DFT results

[optB88-vdW] Pd₄SiP (space group I4₁/amd), (110) face, 6.0 Å film (remark: doubtful: it includes the strain energy of another functional's geometry): specific surface energy = 1.2 J/m2
[r2SCAN meta-GGA] MgZn₃O₄ (space group I4/mmm), neutral Zn-site vacancy (site 1 of 2), 40-atom cell: mean outward NN displacement Δr around the defect = 0.164 Å, maximum host-atom displacement = 0.170 Å
[r2SCAN+SOC] Zr₃In₂Al (space group P4/mmm), Al-site Tl, 1 in 4: electronic DOS in a window of about ±0.4 eV centered on the Fermi energy = 0.607 states/eV per atom
[PBEsol+DMFT] MnCo₂Sn (space group Fm3̄m), Mn-site Sb, 1 in 8: largest persistent d-electron local moment in the paramagnet = 3.565 μB, instantaneous d-shell moment (maximum over sites) = 3.712 μB
[SG4] Mg₅Al₉ (space group R3̄m), Al-site Zn (site 1 of 3), 1 in 36: electronic DOS in a window of about ±0.4 eV centered on the Fermi energy = 0.415 states/eV per atom
[r2SCAN+SOC] RbLi2BiCl6 (space group R-3) (remark: doubtful: it includes the strain energy of another functional's geometry): formation energy from the elements = -1.7 eV atom⁻¹
[MACE-MPA-0 (machine-learned potential)] Pt₁₂AlGa₃ (space group P4̄2m): formation energy from the elements = -0.5 eV atom⁻¹
[DFT-LDA] Ta₄InC₂P (space group P6̄m2), Ta-site Nb (site 1 of 2), 1 in 16 (remark: doubtful: it includes the strain energy of another functional's geometry): substitutional energy = -0.1 eV
[GGA-PBEsol] Au₃Ag₈, (100) film, about 9 Å thick ({510} on the underlying cubic axes), with Cu for the outermost Ag: average distance from each atom to its closest neighbor = 2.725 Å, thickness d from the bottommost to the topmost atom = 7.426 Å, shortest interatomic distance between a substituted site and the remainder of the film = 2.525 Å
[MACE-MPA-0 (machine-learned potential)] CoNiInSb (space group P2₁), (100) face, 14.6 Å film: specific surface energy = 0.5 J/m2
[GGA-PBEsol] WMoGe₄ (space group Cmmm), (010) face, 16.4 Å film: E_vac − E_F = 4.5 eV
[GGA-PBEsol] TlCdSb (space group Pnma), (010) face, 7.4 Å film: specific surface energy = 0.4 J/m2
[rVV10] Sb₂Se₃ (space group P2₁/c), sheet, 1 layer: cleavage energy = 0.4 J/m2
[PET-MAD-S 1.6 (machine-learned potential)] BaRuIrAs2 (space group I-4m2): cell volume per atom = 22 Å³/atom
[r2SCAN meta-GGA] Fe₄RhPd₄ (space group I4/mmm), neutral Pd antisite on the Fe site, 27-atom cell: mean outward NN displacement Δr around the defect = 0.023 Å, maximum host-atom displacement = 0.158 Å
[HSE06 hybrid DFT] YRhInGa₄ (space group P4/mmm), neutral Y-site vacancy, 28-atom cell, from the pure elements (remark: doubtful: it includes the strain energy of another functional's geometry): E_form = 3.0 eV